Computed values

According to optB88-vdW//rev-vdW-DF2, HCOOH adsorbed on Ru(0001) precovered with 11.8 F per nm² (1.02 nm² cell) (remark: the same calculation in rev-vdW-DF2 missed its lab check on clean surfaces) has a ΔE_ads (negative for stable adsorption) of -1.42 eV and a change in adsorption energy relative to the clean surface (positive = weaker binding) of -0.55 eV.